Simulation summary

KSrIr4Ge4 (P4/mmm), no spin by r2SCAN meta-GGA -> shear modulus 53 GPa, Young's modulus 122 GPa
LaNi4Ga2As2 (No. 139) by r2SCAN meta-GGA -> shear modulus 42 GPa, Young's modulus 112 GPa
LaInGaH (No. 156) by r2SCAN meta-GGA -> shear modulus 48 GPa, Young's modulus 116 GPa
ThIr2Ge2 (No. 129) by r2SCAN meta-GGA -> shear modulus 70 GPa
ZrVW (No. 63) by DFT (PBE) -> shear modulus 47 GPa, Young's modulus 130 GPa
AlTa3O8 (No. 65) by r2SCAN meta-GGA -> shear modulus 129 GPa, Young's modulus 334 GPa
NbVP (No. 62) by r2SCAN meta-GGA -> shear modulus 120 GPa, Young's modulus 305 GPa
Be4CoS5 (No. 82) by r2SCAN meta-GGA -> shear modulus 59 GPa, Young's modulus 147 GPa
VOsIrZn (No. 216) by DFT (PBE) -> shear modulus 114 GPa, Young's modulus 298 GPa
TlGaAlF7 (C2/m) by r2SCAN+rVV10 -> shear modulus 36 GPa, Young's modulus 87 GPa
BeB2S4 (No. 82) by r2SCAN meta-GGA -> shear modulus 77.8 GPa, Young's modulus 184 GPa
LuPtSn (No. 189) by r2SCAN+rVV10 -> shear modulus 63.6 GPa, Young's modulus 164 GPa
MnCo4Ga2Al (No. 139) by r2SCAN meta-GGA -> shear modulus 73 GPa, Young's modulus 194 GPa
GdMg (P4/mmm) by r2SCAN meta-GGA -> shear modulus 25 GPa, Young's modulus 62 GPa
Gd3ZrAs4 (Pm-3m) by r2SCAN meta-GGA -> shear modulus 60 GPa, Young's modulus 147 GPa
Ruddlesden-Popper Sr3Mn2O7 by DFT (PBE) -> shear modulus 82.3 GPa, Young's modulus 206 GPa
Ca3GdMg4 (No. 229) by DFT (PBE) -> shear modulus 19 GPa, Young's modulus 46 GPa
MgB (P63/mmc) by r2SCAN meta-GGA -> shear modulus 65 GPa, Young's modulus 159 GPa
BaCu6As2 (No. 123) by r2SCAN meta-GGA -> shear modulus 27 GPa, Young's modulus 73 GPa
B20 PtAl (No. 198) by r2SCAN meta-GGA -> shear modulus 83.6 GPa, Young's modulus 221 GPa
Li2BaTa2O7 (No. 139) by r2SCAN meta-GGA -> shear modulus 84 GPa, Young's modulus 204 GPa
Ti2InB2 (No. 187) by r2SCAN meta-GGA -> shear modulus 127.6 GPa, Young's modulus 301 GPa
Na2Au2In (No. 127) by r2SCAN meta-GGA -> shear modulus 17 GPa, Young's modulus 44 GPa
ThGaAl (No. 187) by r2SCAN meta-GGA -> shear modulus 69 GPa, Young's modulus 168 GPa
KNb4O5F (P4/mmm) by r2SCAN meta-GGA -> shear modulus 96 GPa, Young's modulus 241 GPa
NdOs2P2 (I4/mmm) by r2SCAN meta-GGA -> shear modulus 71 GPa, Young's modulus 178 GPa
Na2H(BH4) (Pc) by r2SCAN meta-GGA -> shear modulus 5.6 GPa, Young's modulus 14.7 GPa
KPt3In4 (No. 123) by r2SCAN meta-GGA -> shear modulus 23 GPa, Young's modulus 65 GPa
MnP-type IrSi (No. 62) by r2SCAN meta-GGA -> shear modulus 95.1 GPa, Young's modulus 250 GPa
Fe2NiP6 (No. 58) by DFT (PBE) -> shear modulus 123 GPa, Young's modulus 296 GPa
CrN (No. 194) by r2SCAN meta-GGA -> shear modulus 199 GPa, Young's modulus 478 GPa [observed: CrN (B1-NaCl, Fm-3m): Young's modulus 400 GPa]
PaIrIn (Pnma), no spin by r2SCAN meta-GGA -> shear modulus 28 GPa, Young's modulus 77 GPa